{"formula": "ScSbTe3", "sg": "Pnma", "xc": "r²SCAN+rVV10", "volume [Å³/atom]": 32.5}
{"formula": "MnSn8Ge7F48", "sg": "Fmmm", "xc": "r²SCAN0", "volume [Å³/atom]": 17.7}
{"formula": "ZrMoN", "sg": "P4/nmm", "xc": "r2SCAN", "volume [Å³/atom]": 13.4}
{"formula": "LiLaW2O8", "sg": "P-1", "xc": "r2SCAN", "volume [Å³/atom]": 13.3}
{"formula": "LuBeGe", "sg": "P-6m2", "xc": "r²SCAN+rVV10", "volume [Å³/atom]": 16.6}
{"formula": "U4Nb4C7", "sg": "R3m", "case": "no spin", "xc": "r2SCAN", "volume [Å³/atom]": 13.5}
{"formula": "SrLaFeO4", "sg": "P4/nmm", "xc": "r²SCAN+U", "volume [Å³/atom]": 13.7}
{"formula": "Zn2SnGeSb4", "sg": "I-4", "xc": "HSE06", "volume [Å³/atom]": 30.1}
{"formula": "Sc4Ni2In5", "sg": "P2/m", "xc": "r2SCAN", "volume [Å³/atom]": 20.3}
{"formula": "Sr3Fe2O5", "sg": "Immm", "xc": "r²SCAN+rVV10", "volume [Å³/atom]": 14.3}
{"formula": "Li2Tb2Ni15", "sg": "R-3m", "xc": "r2SCAN", "volume [Å³/atom]": 12.4}
{"formula": "Sc3PdSi3", "sg": "Pnma", "xc": "r2SCAN", "volume [Å³/atom]": 17.3}
{"formula": "Ag2CdSiTe4", "sg": "I-42m", "xc": "HSE06+D3", "volume [Å³/atom]": 29.9}
{"formula": "BaGa2SiS6", "sg": "P1", "xc": "HSE06", "volume [Å³/atom]": 23.5}
{"formula": "Zr4Cu2N", "sg": "Fd-3m", "xc": "HSE06", "volume [Å³/atom]": 16.6}
{"formula": "CeCo2Ge2", "sg": "I4/mmm", "xc": "r2SCAN", "volume [Å³/atom]": 16.5}